DFT results

a regular Al-O bond near the interface of Al2O3 on As-terminated In0.5Ga0.5As(001), 1.0 Å into the amorphous Al2O3 from interface 1, the upper As-terminated (001) face of In0.5Ga0.5As against Al2O3, total charge 0, reaction: Al-O + H2O → Al-OH + H-O / r2SCAN+rVV10 (remark: one path at one site in one model; the bonds that change differ from those named; not checked against measurements) / saddle-point energy relative to the neutral site and H<sub>2</sub>O at infinite separation: 1.09 eV / ΔE<sub>FS</sub> vs. neutral site + H<sub>2</sub>O(g): -1.62 eV